Calculated properties

CuSn2 in I4/mcm was studied in r2SCAN+SOC, where its density of states within about 0.4 eV of the Fermi level equals 0.381 states/eV per atom. Within r²SCAN, Al3Fe3PtRu2Ti3 in Imm2 is found to have a density of states within about 0.4 eV of the Fermi level of 0.740 states/eV per atom, a shear modulus (Hill average) of 116.6 GPa, a Young's modulus (Hill average) of 296.0 GPa, a highest zone-centre vibration of the computed cell of 372.9 cm⁻¹, an energy of mixing from TiRuFeAl and TiPtFeAl in the F-43m structure of -30.50 meV/atom and a Poisson's ratio (Hill average) of 0.269. Within r²SCAN, Mg2RhAl3 in P63/mmc is found to have a density of states within about 0.4 eV of the Fermi level of 0.360 states/eV per atom. Within LDA, Ga3Al2Bi4Sb in P1 is found to have a density of states within about 0.4 eV of the Fermi level of 0.048 states/eV per atom and an energy of mixing from Ga3Al2Sb5 and Ga3Al2Bi5 in the C2 structure of 2.832 meV/atom. PdAu in Pmma (at the lattice parameters of AuAg) was studied in PBEsol, where its density of states within about 0.4 eV of the Fermi level equals 0.945 states/eV per atom, its Drude plasma energy (mean over directions) equals 5.399 eV and its resistivity times mean free path, ρλ (mean over directions) equals 10.49 10⁻¹⁶ Ω m². Within PBEsol, Sn2Ge4SiC in Fmm2 is found to have a density of states within about 0.4 eV of the Fermi level of 0.095 states/eV per atom, a shear modulus (Hill average) of 46.45 GPa, a Young's modulus (Hill average) of 115.7 GPa, a highest zone-centre vibration of the computed cell of 548.3 cm⁻¹, a Poisson's ratio (Hill average) of 0.246 and a Vickers hardness (empirical estimate) of 7.014 GPa. AlNi4Ge3 in Im-3m was studied in r2SCAN+rVV10, where its density of states within about 0.4 eV of the Fermi level equals 0.368 states/eV per atom and its energy of mixing from NiAl and NiGe in the Pm-3m structure equals -1.210 meV/atom. Ag6TeSe6 in R-3m was studied in r2SCAN+SOC, where its density of states within about 0.4 eV of the Fermi level equals 0.425 states/eV per atom. Pb2SnIn3Sb3 in R3 was studied in revTPSS, where its density of states within about 0.4 eV of the Fermi level equals 0.406 states/eV per atom. Within r²SCAN, HgZnAg8Sr2 in P-6m2 is found to have a density of states within about 0.4 eV of the Fermi level of 0.356 states/eV per atom. Within HSE06, Rh4Fe in I4/m (remark: not the ground state) is found to have a density of states within about 0.4 eV of the Fermi level of 0.663 states/eV per atom, a spin polarisation near the Fermi level of 7.10 % and a largest spin moment on one atom of 3.721 μB. Within LDA, La6Ge2SeS3 in C2 is found to have a density of states within about 0.4 eV of the Fermi level of 0.394 states/eV per atom.